Computed values

Y<sub>4</sub>CuZn<sub>2</sub>Ga [R-3m]; MACE-MPA-0 (machine-learned potential); elastic constant C44: 31.68 GPa; Poisson's ratio (Hill average): 0.273; longitudinal speed of sound in a polycrystal: 4.381 km/s; transverse speed of sound in a polycrystal: 2.448 km/s; elastic Debye temperature: 287.4 K
BaAgCuSb<sub>2</sub> [P4/nmm]; PET-OMat-S (machine-learned potential); elastic constant C44: 27.44 GPa; Poisson's ratio (Hill average): 0.315; longitudinal speed of sound in a polycrystal: 3.416 km/s; transverse speed of sound in a polycrystal: 1.775 km/s; elastic Debye temperature: 200.6 K
Cd<sub>4</sub>HgS<sub>2</sub>Se<sub>3</sub> [R3m]; Stillinger-Weber (force field); elastic constant C44: 28.70 GPa; Poisson's ratio (Hill average): 0.263; longitudinal speed of sound in a polycrystal: 4.068 km/s; transverse speed of sound in a polycrystal: 2.307 km/s; elastic Debye temperature: 255.8 K
Pd<sub>7</sub>Ag<sub>6</sub> [R-3m]; EAM (force field); elastic constant C44: 18.57 GPa; Poisson's ratio (Hill average): 0.395; longitudinal speed of sound in a polycrystal: 4.082 km/s; transverse speed of sound in a polycrystal: 1.704 km/s; elastic Debye temperature: 225.7 K
Cs<sub>2</sub>YbCl<sub>4</sub> [I4/mmm]; r2SCAN meta-GGA; elastic constant C44: 5.24 GPa; Poisson's ratio (Hill average): 0.300; longitudinal speed of sound in a polycrystal: 3.005 km/s; transverse speed of sound in a polycrystal: 1.606 km/s; elastic Debye temperature: 163.6 K
Rh<sub>2</sub>PtIn [I4/mmm]; PET-OMAD-S (machine-learned potential); elastic constant C44: 117.1 GPa; Poisson's ratio (Hill average): 0.340; longitudinal speed of sound in a polycrystal: 4.924 km/s; transverse speed of sound in a polycrystal: 2.427 km/s; elastic Debye temperature: 327.8 K
PtNi2Cu5 [I4/mmm]; MACE-MPA-0 (machine-learned potential); elastic constant C44: 95.92 GPa; Poisson's ratio (Hill average): 0.322; longitudinal speed of sound in a polycrystal: 4.822 km/s; transverse speed of sound in a polycrystal: 2.473 km/s; elastic Debye temperature: 358.0 K
HgZn<sub>3</sub>STe<sub>3</sub> [P3m1]; DFT (PBEsol); elastic constant C44: 17.21 GPa; Poisson's ratio (Hill average): 0.329; longitudinal speed of sound in a polycrystal: 3.511 km/s; transverse speed of sound in a polycrystal: 1.773 km/s; elastic Debye temperature: 196.8 K